First-principles data

Q: What does DFT (r2SCAN) give for SrMg2Ga (P4/nmm)?
A: The ⟨q_Bader⟩(Sr) is 1.27 e, the ⟨q_Bader⟩(Mg) is 0.71 e and the ⟨q_Bader⟩(Ga) is -2.69 e.

Q: What does r2SCAN shifted to the HSE06 gap give for Ti(SO4)2 (R3)?
A: The long-wavelength refractive index is 1.83, the high-frequency relative permittivity is 3.34, the refractive index n (λ = 589 nm) is 1.89, the optical anisotropy Δn in the long-wavelength limit is 0.001, the birefringence at 589 nm is 0.001 and the V-number is 16.

Task: estimate the DFT (r2SCAN) result for SrIrSi3 (I4mm).
Answer: Sr-site V_zz 2.11 ×10²¹ V/m², (V_xx − V_yy)/V_zz at the Sr site 0.00, magnitude of e²qQ/h at the Sr site 15.6 MHz and highest NQR transition frequency for Sr 2.59 MHz

Q: What does r2SCAN shifted to the HSE06 gap give for SnWO4 (Cmmm)?
A: The RI at 589 nm (along a) is 2.23, the refractive index along the b axis at 589 nm is 2.45 and the refractive index along the c axis at 589 nm is 3.35.

Task: estimate the r2SCAN+rVV10 shifted to the HSE06 gap result for Br8KNaNp2 (No. 2).
Answer: long-wavelength refractive index 1.78, high-frequency relative permittivity 3.18, refractive index n (λ = 589 nm) 1.83, optical anisotropy Δn in the long-wavelength limit 0.105, birefringence at 589 nm 0.134 and V-number 23

Task: estimate the DFT (r2SCAN) result for AlRhRuV (No. 216).
Answer: computed bandgap energy 0.00 eV

Q: What does DFT (r2SCAN) give for GdCuPb (P63/mmc)?
A: The abs(m_spin) on Gd (SOC) is 7.17 μB.

Task: estimate the DFT (r2SCAN) result for AgAl2Li2 (No. 166).
Answer: resistivity × MFP, worst axis 18.2 ×10⁻¹⁶ Ω m²

Q: What does r2SCAN+U+rVV10 give for CdCl6NiRb2 (No. 166)?
A: The net spin moment is 0.00 Bohr magnetons per atom.

Q: What does DFT (r2SCAN) give for BaIrO8V2 (No. 147)?
A: The critical temperature for antiferromagnetic order is 13 K, the T_MF is 20 K, the paramagnetic Curie–Weiss temperature is 18 K, the bandwidth of spin-wave excitations is 15 meV, the largest spin-wave velocity is 1.4 km/s and the spin-wave velocity along the slowest direction is 0.63 km/s.

Task: estimate the DFT (r2SCAN) result for CuHf4Si4 (No. 12).
Answer: elastic constant C44 128 GPa, elastic constant C55 94.4 GPa, elastic constant C66 102 GPa, elastic constant C15 -0.7 GPa, elastic constant C25 -1.8 GPa and elastic constant C35 16.6 GPa

Q: What does DFT (r2SCAN) give for Ti2TaV2B6 (Cmmm)?
A: The total DOS at the Fermi energy calculated with SOC is 0.24 per eV per atom and the SOC-corrected cohesive energy is 6.66 eV per atom.

Q: What does DFT (r2SCAN) give for Co7Rh (No. 187)?
A: The ⟨q_Bader⟩(Co) is 0.08 e and the ⟨q_Bader⟩(Rh) is -0.55 e.

Q: What does DFT (r2SCAN) give for Y3Mg3PtGa2 (P-62m)?
A: The ε_1 at 633 nm is -3.5 and the imaginary part of the dielectric constant at a wavelength of 633 nm is 24.

Task: estimate the DFT (r2SCAN) result for TiV3W2 (No. 164).
Answer: E_form 0.01 eV per atom

Task: estimate the r2SCAN+U+rVV10 result for Na2Mn2(C2O4)3·2H2O (No. 14).
Answer: T_MF 14 K, paramagnetic Curie–Weiss temperature -14 K, bandwidth of spin-wave excitations 1.2 meV, largest spin-wave velocity 0.57 km/s and spin-wave velocity along the slowest direction 0.09 km/s